crystal & space group & functional & result \\
\hline
ScZrCoRh & F$\bar{4}$3m & r2SCAN & number of electrons in occupied 4d states per Rh atom 8.3; normalized first moment of the occupied Rh 4d projected density of states about E$_F$ -3.20 eV \\
CaPdGeO$_5$ & C2/c & r2SCAN & number of electrons in occupied 4d states per Pd atom 7.8; Pd 4d-band center vs. VBM (occupied states) -4.37 eV; number of electrons in occupied 4s states per Ge atom 0.5; Ge 4s-band center vs. VBM (occupied states) -8.48 eV; number of electrons in occupied 4p states per Ge atom 1.0; Ge 4p-band center vs. VBM (occupied states) -5.42 eV \\
K$_4$La$_3$AcSe$_8$ & R$\bar{3}$m & r²SCAN+rVV10 & number of electrons in occupied 5f states per Ac atom 0.5; Ac 5f-band center vs. VBM (occupied states) -1.72 eV; number of electrons in occupied 4p states per Se atom 4.9; Se 4p-band center vs. VBM (occupied states) -1.00 eV \\
Li2TiOsO6 & R3 & r2SCAN & number of electrons in occupied 3d states per Ti atom 2.0; normalized first moment of the occupied Ti 3d projected density of states about E$_F$ -4.57 eV; number of electrons in occupied 5d states per Os atom 5.0; normalized first moment of the occupied Os 5d projected density of states about E$_F$ -5.57 eV; number of electrons in occupied 2p states per O atom 4.9; normalized first moment of the occupied O 2p projected density of states about E$_F$ -4.01 eV \\
hexagonal AgNiO$_2$ & P6$_3$/mmc & r²SCAN+U & number of electrons in occupied 4d states per Ag atom 9.6; normalized first moment of the occupied Ag 4d projected density of states about E$_F$ -3.98 eV; number of electrons in occupied 3d states per Ni atom 8.1; normalized first moment of the occupied Ni 3d projected density of states about E$_F$ -3.51 eV; number of electrons in occupied 2p states per O atom 5.0; normalized first moment of the occupied O 2p projected density of states about E$_F$ -4.01 eV \\
Rb$_3$TlAt$_4$ & I4/mmm & r²SCAN+rVV10 & number of electrons in occupied 6p states per At atom 5.6; At 6p-band center vs. VBM (occupied states) -1.01 eV \\
BaMgPt$_2$In & I$\bar{4}$m2 & r2SCAN & number of electrons in occupied 5p states per Ba atom 6.0; normalized first moment of the occupied Ba 5p projected density of states about E$_F$ -13.47 eV; number of electrons in occupied 5d states per Pt atom 9.3; normalized first moment of the occupied Pt 5d projected density of states about E$_F$ -3.09 eV; number of electrons in occupied 5s states per In atom 1.5; normalized first moment of the occupied In 5s projected density of states about E$_F$ -5.80 eV \\
ReNiSrO6 & C2, #5 & r²SCAN+U & number of electrons in occupied 3d states per Ni atom 8.0; Ni 3d-band center vs. VBM (occupied states) -3.19 eV; number of electrons in occupied 5d states per Re atom 3.8; Re 5d-band center vs. VBM (occupied states) -5.31 eV; number of electrons in occupied 2p states per O atom 4.9; O 2p-band center vs. VBM (occupied states) -2.80 eV \\
KPbHgCl$_5$ & C2/c & r²SCAN+rVV10 & number of electrons in occupied 3p states per K atom 6.0; K 3p-band center vs. VBM (occupied states) -12.10 eV; number of electrons in occupied 6s states per Pb atom 2.0; Pb 6s-band center vs. VBM (occupied states) -5.88 eV; number of electrons in occupied 6p states per Pb atom 1.2; number of electrons in occupied 5d states per Hg atom 10 \\
LiSrInO3 & P21/m & r2SCAN & number of electrons in occupied 5s states per In atom 0.6; In 5s-band center vs. VBM (occupied states) -4.24 eV; number of electrons in occupied 5p states per In atom 0.8; In 5p-band center vs. VBM (occupied states) -2.41 eV; number of electrons in occupied 2p states per O atom 5.2; O 2p-band center vs. VBM (occupied states) -1.25 eV \\
CsCeCr$_2$O$_8$ & C2/m & r²SCAN+U & number of electrons in occupied 5p states per Cs atom 6.0; Cs 5p-band center vs. VBM (occupied states) -8.26 eV; number of electrons in occupied 5d states per Ce atom 1.0; Ce 5d-band center vs. VBM (occupied states) -5.35 eV; number of electrons in occupied 4f states per Ce atom 1.2; Ce 4f-band center vs. VBM (occupied states) -0.31 eV \\
C$_{11}$H$_{24}$N$_2$O$_4$ & P1 & r²SCAN+rVV10 & number of electrons in occupied 2p states per C atom 2.8; C 2p-band center vs. VBM (occupied states) -4.20 eV; number of electrons in occupied 1s states per H atom 0.7; H 1s-band center vs. VBM (occupied states) -4.92 eV; number of electrons in occupied 2p states per O atom 4.7; O 2p-band center vs. VBM (occupied states) -2.42 eV \\
Sr$_3$SnS$_4$ & Pmm2 & r²SCAN+rVV10 & number of electrons in occupied 5s states per Sn atom 1.9; Sn 5s-band center vs. VBM (occupied states) -5.77 eV; number of electrons in occupied 5p states per Sn atom 1.7; number of electrons in occupied 3p states per S atom 5.2; S 3p-band center vs. VBM (occupied states) -2.71 eV \\
KNbOI4 & C2 & r²SCAN+rVV10 & number of electrons in occupied 5p states per I atom 5.3; I 5p-band center vs. VBM (occupied states) -1.64 eV \\
C$_4$H$_6$FKN$_2$O$_6$S & P$\bar{1}$ & r²SCAN+rVV10 & number of electrons in occupied 2p states per F atom 5.3; F 2p-band center vs. VBM (occupied states) -4.92 eV \\
ScCu2Ge2 & I4/mmm & r2SCAN & number of electrons in occupied 3d states per Sc atom 1.9; normalized first moment of the occupied Sc 3d projected density of states about E$_F$ -2.23 eV; number of electrons in occupied 3d states per Cu atom 9.7; normalized first moment of the occupied Cu 3d projected density of states about E$_F$ -3.81 eV; number of electrons in occupied 4s states per Ge atom 1.4; normalized first moment of the occupied Ge 4s projected density of states about E$_F$ -9.70 eV \\